Calculated properties

The Mn<sub>Si</sub> defect in 3C-SiC (F-43m) (net charge: +1, number of unpaired electrons: 2) was studied in HSE06 (partly with r2SCAN force constants) + T-matrix (remark: not checked against measurements; the defect's scattering is probably a little low; a charged defect's resonance can depend on the cell's size; leaves out scattering by the defect's spin or reorientation; from a small supercell, whose images affect the defect strongly), where its lowest phonon scattering resonance frequency (sharp or broad) from phase-shift analysis equals 6.9 THz.